Calculated properties

Crystal & Symmetry & Case & Functional & Remark & Result \\
\hline
MgLaScIn & F-43m & neutral oxygen interstitial defect (O_i), 32-atom supercell & r2SCAN & - & largest host-atom relaxation distance 0.463 Å \\
ScPdAuAg & I-4m2 & (1 0 0) slab, film 8.0 angstroms in thickness & LDA & - & N(E) within ~0.2 eV of EF 0.788 states/eV per atom \\
Sc2BiSe & R-3m & (10-10) slab, film 3.4 angstroms in thickness & PBEsol & - & N(E) within ~0.2 eV of EF 1.215 states/eV per atom \\
CrCuAl & P4/nmm & neutral aluminum on the copper site (Al_Cu), 24-atom cell, chemical potentials of the pure elements & PBEsol & - & E_f 0.37 eV \\
SrAg2GaSn & Imm2 & - & PET-OMAD-S (machine-learned potential) & - & V/N 22.7 Å³ per atom \\
α-As2Te3 & C2/m & Co substituting for Te (site 3 of 3), 1 in 18 & LDA & doubtful: it includes the strain energy of another functional's geometry & substitutional energy 0.91 eV \\
MgHf2Ni2 & P4/mbm & (1 0 0) slab, film 3.6 angstroms in thickness & r2SCAN+rVV10 & - & N(E) within ~0.2 eV of EF 0.815 states/eV per atom \\
rock-salt InP & Fm-3m & Mg substituting for In, 1 in 16 & r2SCAN+D4 & - & N(E) within ~0.4 eV of EF 0.469 states/eV per atom \\
CaHgSn & - & (10-10) film, thickness: approx. 8 Å & r2SCAN & - & N(E) within ~0.2 eV of EF 0.596 states/eV per atom \\
Sc4In2AlN7 & Cm & neutral indium monovacancy (V_In) (site 2 of 2), 42-atom supercell & DSH & - & calculated widest DOS gap near the Fermi level EF 1.181 eV; calculated energy separation between the highest filled and lowest empty states 0.000 eV; total spin magnetic moment of the cell 3 μB; largest on-site spin moment 0.611 μB \\
SrNiGe2 & P2/m & - & r2SCAN+rVV10 & - & N(E) within ~0.4 eV of EF 0.463 states/eV per atom \\
Rb3SbF6 & R3 & oxygen on the fluorine site (O_F) (site 1 of 2), 1/24 substitution & PBEsol & - & a-axis length 6.744 Å; c 15.73 Å; average nearest-neighbor distance at the doped site 1.900 Å; relative change in volume per atom -0.805 % \\
SnGe & R3m & - & LDA & - & N(E) within ~0.4 eV of EF 0.093 states/eV per atom \\
MgHgZn2Se4 & I-4 & - & r2SCAN & - & electron effective mass m* 0.12 m₀ \\
Be3ZnTeS3 & R3m & - & HSE06 & - & formation energy -0.86 eV/atom \\
VGe2O6 & C2/c & (0 0 1) slab, film 7.8 angstroms in thickness & HSE06 & doubtful: the run may have ended in a false, metastable or unconverged electronic or spin state & calculated band-gap energy 0.00 eV \\